| formula | system | theory | remark | result |
|---|---|---|---|---|
| Te in place of Si at the interface of NiSi2(111) on Si(111), type B | 1.95×10¹⁴ per cm² | HSE06 | an idealized interface; the same calculation in r2SCAN failed its lab check | site energy w.r.t. the main interface site (substitutional, bulk-like Si) 1.46 eV; relative energy (Si site in the 3rd Si atomic layer vs. main interface site) 1.07 eV; energy on the Si site in the first atomic layer of NiSi2 relative to the main interface site 0.00 eV; energy at the Si site in bulk NiSi2 relative to the main interface site 1.97 eV |
| C substituting for Si at the CoSi2(001)/Si(001) interface with a half monolayer of Co | 1.69×10¹⁴/cm² | r2SCAN | another sort of site lies lower; the contact is strongly strained; a lone dopant may differ; an idealized interface; this method failed its lab check | site energy w.r.t. the main interface site (substitutional, bulk-like Si) 0.14 eV; substitutional impurity energy in the seventh atomic plane of silicon, referenced to the principal interface site 0.08 eV; relative energy (Si site in the 3rd Si atomic layer vs. main interface site) 0.08 eV; E(Si site, 2nd atomic layer of Si) − E(main interface site) 0.00 eV; energy with respect to the main interfacial site when replacing Si in the first atomic layer of silicon 0.19 eV; energy of an interstitial at the interface relative to the main interface site -0.10 eV |
| interstitial H at the Au(001)/InP(001) interface | 1.43×10¹⁴/cm² | HSE06 | an idealized interface; the same calculation in r2SCAN failed its lab check on Si and Ge | E(interstitial in InP bulk) − E(main interface site) 1.51 eV; energy of an interstitial at the interface relative to the main interface site 0.00 eV; energy of an interstitial in bulk Au relative to the main interface site 0.65 eV |
| Al(001) contact on Ge(001) with interfacial Ge replaced by Sn | 1.55×10¹⁴/cm² | r2SCAN | an idealized interface; this method failed its lab check | site energy w.r.t. the main interface site (substitutional, bulk-like Ge) 0.20 eV; energy at the substitutional site in the sixth Ge atomic layer relative to the main interface site 0.19 eV; relative energy (Ge site in the 3rd Ge atomic layer vs. main interface site) 0.17 eV; E(Ge site, 2nd atomic layer of Ge) − E(main interface site) 0.00 eV; energy with respect to the main interfacial site when replacing Ge in the first atomic layer of germanium 0.06 eV; site energy w.r.t. the main interface site (substitutional, bulk-like Al) 1.01 eV |
| In_Ge at the GeO2/Ge(001) heterointerface | 1.55×10¹⁴/cm² | HSE06 | a nearly equal site gives another shift; energies inside the insulator are largely the cost of charging the slab; a lone dopant may differ; an idealized interface; this method failed its lab check | site energy w.r.t. the main interface site (substitutional, bulk-like Ge) 0.19 eV; E(Ge site, 2nd atomic layer of Ge) − E(main interface site) 0.00 eV; energy with respect to the main interfacial site when replacing Ge in the first atomic layer of germanium 0.20 eV |
| Si0.5Ge0.5/Si(001) interface containing Li interstitials | 1.69×10¹⁴/cm² | HSE06 | the alloy is an ordered stand-in | energy of an interstitial in bulk Si relative to the main interface site 0.06 eV; energy of an interstitial at the interface relative to the main interface site 0.00 eV; E(interstitial in Si0.5Ge0.5 bulk) − E(main interface site) 0.00 eV |
| interstitial H at the Pd(001)/GaAs(001) interface | 1.56×10¹⁴/cm² | HSE06 | an idealized interface; the same calculation in r2SCAN failed its lab check on Si and Ge | E(interstitial in GaAs bulk) − E(main interface site) 2.40 eV; energy of an interstitial at the interface relative to the main interface site 0.00 eV; energy of an interstitial in bulk Pd relative to the main interface site 0.12 eV |
| Si→In substitution at the NiSi(100)/Si(111) junction interface | 1.3×10¹⁴/cm² | r2SCAN | the contact is strongly strained; an idealized interface; this method failed its lab check | solute energy measured from the principal interface site (substitutional for Si, third NiSi atomic plane) 0.14 eV; energy at the Si site in bulk NiSi relative to the main interface site 0.80 eV |
| H interstitial at the 4H-SiC(0001)/SiO2 interface | 1.74×10¹⁴/cm² | HSE06 | energies inside the oxide are probably several eV too high; an idealized interface; this method failed its lab check | interstitial impurity energy in bulk 4H-SiC relative to the main interface site 1.00 eV; energy of an interstitial at the interface relative to the main interface site 0.00 eV; E(interstitial in SiO2 bulk) − E(main interface site) 0.28 eV |
| C_As at the In0.5Al0.5As/In0.5Ga0.5As(001) interface | 1.44×10¹⁴/cm² | HSE06 | - | energy at the As site in bulk In0.5Ga0.5As relative to the main interface site 0.20 eV; energy on the As site in the first atomic layer of In0.5Ga0.5As relative to the main interface site 0.12 eV; dopant energy on the As lattice site in the second In0.5Al0.5As atomic layer from the interface, relative to the primary interface site 0.00 eV; energy at the As site in bulk In0.5Al0.5As relative to the main interface site 0.05 eV |
| Si→As substitution at the Sc3Si5(11-20)/Si(001) junction interface | 1.12×10¹⁴/cm² | r2SCAN | an idealized interface; this method failed its lab check | energy at the Si site in bulk Sc3Si5 relative to the main interface site 0.41 eV |
| O interstitial at the NiGe(010)/Ge(001) interface | 1.55×10¹⁴/cm² | r2SCAN | another sort of site lies lower; an idealized interface; this method failed its lab check | energy of an interstitial in bulk Ge relative to the main interface site 0.43 eV; energy of an interstitial at the interface relative to the main interface site 0.00 eV; energy on the Ge site in the first atomic layer of NiGe relative to the main interface site -0.30 eV; E(interstitial in NiGe bulk) − E(main interface site) 1.63 eV; energy at the Ni site in bulk NiGe relative to the main interface site 1.05 eV |
| Si→Ga substitution at the Er3Si5(11-21)/Si(001) junction interface | 1.69×10¹⁴/cm² | r2SCAN | an idealized interface; this method failed its lab check | site energy w.r.t. the main interface site (substitutional, bulk-like Si) 1.03 eV; substitutional impurity energy in the seventh atomic plane of silicon, referenced to the principal interface site 0.99 eV; relative energy (Si site in the 3rd Si atomic layer vs. main interface site) 0.78 eV; energy with respect to the main interfacial site when replacing Si in the first atomic layer of silicon 0.27 eV; energy on the Si site in the first atomic layer of Er3Si5 relative to the main interface site 0.21 eV; solute energy measured from the principal interface site (substitutional for Si, third Er3Si5 atomic plane) 0.00 eV |
| Sn substituting for Si at the type-B CoSi2(111)/Si(111) interface | 1.95×10¹⁴/cm² | HSE06 | the contact is strongly strained; an idealized interface; the same calculation in r2SCAN failed its lab check | site energy w.r.t. the main interface site (substitutional, bulk-like Si) 0.30 eV; relative energy (Si site in the 3rd Si atomic layer vs. main interface site) 0.31 eV; E(Si site, 2nd atomic layer of Si) − E(main interface site) 0.06 eV; energy with respect to the main interfacial site when replacing Si in the first atomic layer of silicon 0.00 eV; energy at the Si site in bulk CoSi2 relative to the main interface site 0.98 eV |
| Si→Sb substitution at the NiSi(001)/Si(001) junction interface | 1.12×10¹⁴/cm² | r2SCAN | the contact is strongly strained; a lone dopant may differ; an idealized interface; this method failed its lab check | energy at the Si site in bulk NiSi relative to the main interface site 1.65 eV |
| Sn-for-Al or Sn-for-Ga substitution at the heterointerface of Al0.25Ga0.75N on (0001)-oriented GaN | 2.85×10¹⁴/cm² | HSE06 | - | energy at the Ga site in bulk GaN relative to the main interface site -0.03 eV; solute energy measured from the principal interface site (substitutional for Ga, third GaN atomic plane) 0.00 eV; energy on the Ga site in the first atomic layer of GaN relative to the main interface site 0.03 eV; energy at the Ga site in bulk Al0.25Ga0.75N relative to the main interface site 0.07 eV |
| Si→Te substitution at the Sc3Si5(11-20)/Si(001) junction interface | 1.12×10¹⁴/cm² | r2SCAN | a lone dopant may differ; an idealized interface; this method failed its lab check | site energy w.r.t. the main interface site (substitutional, bulk-like Si) 2.54 eV; substitutional impurity energy in the seventh atomic plane of silicon, referenced to the principal interface site 2.39 eV; relative energy (Si site in the 3rd Si atomic layer vs. main interface site) 2.46 eV; energy with respect to the main interfacial site when replacing Si in the first atomic layer of silicon 0.94 eV; interface Si-site substitution energy relative to the main interface site 0.45 eV; energy on the Si site in the first atomic layer of Sc3Si5 relative to the main interface site 0.43 eV |
| Ga substituting for Ge or Si at the interface of Ge grown on Si0.25Ge0.75(001) | 1.59×10¹⁴/cm² | HSE06 | the alloy is an ordered stand-in | energy at the Si site in bulk Si0.25Ge0.75 relative to the main interface site 0.10 eV; energy with respect to the main interfacial site when replacing Ge in the first atomic layer of germanium 0.01 eV; E(Ge site, 2nd atomic layer of Ge) − E(main interface site) 0.00 eV; site energy w.r.t. the main interface site (substitutional, bulk-like Ge) -0.04 eV |
| Si(001)/SiO2 interface with roughness and interstitial H | 1.69×10¹⁴/cm² | HSE06 | another sort of site lies lower; energies inside the oxide are probably several eV too high; an idealized interface; this method failed its lab check | energy of an interstitial in bulk Si relative to the main interface site 0.71 eV; energy of an interstitial at the interface relative to the main interface site 0.00 eV; interface O-site substitution energy relative to the main interface site -0.19 eV; E(interstitial in SiO2 bulk) − E(main interface site) 1.18 eV |
| Al-for-Ge or Al-for-Si substitution at the heterointerface of SiO2 on (001)-oriented Si0.5Ge0.5 | 1.62×10¹⁴/cm² | r2SCAN | energies inside the insulator are largely the cost of charging the slab; an idealized interface; this method failed its lab check | energy at the Ge site in bulk Si0.5Ge0.5 relative to the main interface site 1.01 eV; energy at the Si site in bulk Si0.5Ge0.5 relative to the main interface site 0.97 eV; E(Si site, 6th atomic layer of Si0.5Ge0.5) − E(main interface site) 0.94 eV; solute energy measured from the principal interface site (substitutional for Si, third Si0.5Ge0.5 atomic plane) 0.85 eV; energy on the Si site in the first atomic layer of Si0.5Ge0.5 relative to the main interface site 0.00 eV; energy at the Si site in bulk SiO2 relative to the main interface site 2.05 eV |
| Mg in place of Ga at the interface of Pt(311) on GaN(10-10) | 2.02×10¹⁴ per cm² | r2SCAN | an idealized interface; this method failed its lab check on Si and Ge | energy at the Ga site in bulk GaN relative to the main interface site 1.33 eV; E(Ga site, 6th atomic layer of GaN) − E(main interface site) 1.16 eV; solute energy measured from the principal interface site (substitutional for Ga, third GaN atomic plane) 0.76 eV; dopant energy on the Ga lattice site in the second GaN atomic layer from the interface, relative to the primary interface site 0.37 eV; energy on the Ga site in the first atomic layer of GaN relative to the main interface site 0.00 eV |
| Se_Si at the GaP/Si(001) heterointerface | 1.69×10¹⁴/cm² | r2SCAN | - | site energy w.r.t. the main interface site (substitutional, bulk-like Si) 0.16 eV; substitutional impurity energy in the seventh atomic plane of silicon, referenced to the principal interface site 0.16 eV; relative energy (Si site in the 3rd Si atomic layer vs. main interface site) 0.29 eV; E(Si site, 2nd atomic layer of Si) − E(main interface site) 0.00 eV |
| As in place of Si at the interface of CoSi2(001) on Si(001), sevenfold | 1.69×10¹⁴ per cm² | r2SCAN | the contact is strongly strained; an idealized interface; this method failed its lab check | site energy w.r.t. the main interface site (substitutional, bulk-like Si) 0.53 eV; substitutional impurity energy in the seventh atomic plane of silicon, referenced to the principal interface site 0.39 eV; relative energy (Si site in the 3rd Si atomic layer vs. main interface site) 0.00 eV; E(Si site, 2nd atomic layer of Si) − E(main interface site) 0.19 eV; energy with respect to the main interfacial site when replacing Si in the first atomic layer of silicon 0.20 eV; energy at the Si site in bulk CoSi2 relative to the main interface site 0.76 eV |
| Fe-for-Ga or Fe-for-In substitution at the heterointerface of In0.5Ga0.5P on (001)-oriented GaAs | 1.56×10¹⁴/cm² | HSE06 | - | energy on the In site in the first atomic layer of In0.5Ga0.5P relative to the main interface site 0.06 eV; energy on the Ga site in the first atomic layer of In0.5Ga0.5P relative to the main interface site 0.00 eV |
| substitutional Se on the Si site at the type-A NiSi2/Si(111) interface | 1.95×10¹⁴/cm² | HSE06 | a lone dopant may differ; an idealized interface; the same calculation in r2SCAN failed its lab check | site energy w.r.t. the main interface site (substitutional, bulk-like Si) 1.18 eV; relative energy (Si site in the 3rd Si atomic layer vs. main interface site) 0.92 eV; energy on the Si site in the first atomic layer of NiSi2 relative to the main interface site 0.00 eV; energy at the Si site in bulk NiSi2 relative to the main interface site 1.23 eV |
| NiSi0.5Ge0.5(010)//Si0.5Ge0.5(001) interface, Ir on Ni site | 1.62×10¹⁴/cm² | HSE06 | an idealized interface; the same calculation in r2SCAN failed its lab check | dopant energy on the Ni lattice site in the second NiSi0.5Ge0.5 atomic layer from the interface, relative to the primary interface site 0.00 eV; energy at the Ni site in bulk NiSi0.5Ge0.5 relative to the main interface site 0.34 eV |
| C49-TiSi2(131)/Si(111) interface with In substituted for Si | 1.3×10¹⁴/cm² | r2SCAN | a nearly equal site gives another shift; an idealized interface; this method failed its lab check | site energy of the impurity at a bulk Si lattice site in C49-TiSi2 with respect to the main interface site 1.01 eV |
| Zn in place of Ge or Si at the interface of Si0.5Ge0.5 on Ge(001) | 1.55×10¹⁴ per cm² | r2SCAN | the alloy is an ordered stand-in | site energy w.r.t. the main interface site (substitutional, bulk-like Ge) -0.05 eV; energy at the substitutional site in the sixth Ge atomic layer relative to the main interface site -0.04 eV; relative energy (Ge site in the 3rd Ge atomic layer vs. main interface site) 0.00 eV; E(Ge site, 2nd atomic layer of Ge) − E(main interface site) 0.02 eV; energy with respect to the main interfacial site when replacing Ge in the first atomic layer of germanium 0.13 eV; energy on the Si site in the first atomic layer of Si0.5Ge0.5 relative to the main interface site 0.15 eV |
| Si→Al substitution at the Ti5Si3(0001)/Si(111) junction interface | 1.95×10¹⁴/cm² | HSE06 | another sort of site lies lower; the contact is strongly strained; an idealized interface; the same calculation in r2SCAN failed its lab check | site energy w.r.t. the main interface site (substitutional, bulk-like Si) 1.47 eV; relative energy (Si site in the 3rd Si atomic layer vs. main interface site) 0.76 eV; E(Si site, 2nd atomic layer of Si) − E(main interface site) 0.00 eV; energy with respect to the main interfacial site when replacing Si in the first atomic layer of silicon 0.09 eV; energy at the Si site in bulk Ti5Si3 relative to the main interface site 1.40 eV |
| S substituting for Ge or Si at the interface of Ge grown on Si0.25Ge0.75(001) | 1.59×10¹⁴/cm² | HSE06 | the alloy is an ordered stand-in | energy at the Ge site in bulk Si0.25Ge0.75 relative to the main interface site 0.02 eV; energy of an interstitial at the interface relative to the main interface site -0.20 eV; solute energy measured from the principal interface site (substitutional for Ge, third Si0.25Ge0.75 atomic plane) 0.02 eV; dopant energy on the Ge lattice site in the second Si0.25Ge0.75 atomic layer from the interface, relative to the primary interface site 0.00 eV; site energy w.r.t. the main interface site (substitutional, bulk-like Ge) 0.17 eV |
| Cl interstitial at the NiSi(101)/Si(111) interface | 1.95×10¹⁴/cm² | r2SCAN | another sort of site lies lower; a lone dopant may differ; an idealized interface; this method failed its lab check | energy of an interstitial in bulk Si relative to the main interface site 2.23 eV; energy on the Si site in the first atomic layer of NiSi relative to the main interface site -1.08 eV; energy of an interstitial at the interface relative to the main interface site 0.00 eV; E(interstitial in NiSi bulk) − E(main interface site) 4.54 eV; energy at the Si site in bulk NiSi relative to the main interface site 2.29 eV |
| S in place of N at the interface of TiN(111) on GaN(10-10) | 3.03×10¹⁴ per cm² | HSE06 | the contact is strongly strained; a lone dopant may differ; an idealized interface; the same calculation in r2SCAN failed its lab check on Si and Ge | energy at the N site in bulk GaN relative to the main interface site 2.50 eV; solute energy measured from the principal interface site (substitutional for N, third GaN atomic plane) 0.87 eV; energy on the N site in the first atomic layer of GaN relative to the main interface site 0.00 eV; energy at the N site in bulk TiN relative to the main interface site 1.75 eV |